DFT results

Q: What does WC give for Li substituting for Zn in Au7Zn in Fm-3m (1 in 4)?
A: The density of states N(E) averaged over approximately E_F ± 0.4 eV is 0.301 states/eV per atom.

Q: What does r²SCAN give for Te at the S position (6-fold site) in niobium sulfide Nb3S4 in P63/m, No. 176 (1 of 16 replaced)?
A: The lattice parameter a is 9.742 Å, the c-axis lattice parameter is 3.443 Å, the mean dopant–neighbour distance over the 6 closest atoms is 2.786 Å and the relative variation of the volume per atom is 3.754 %.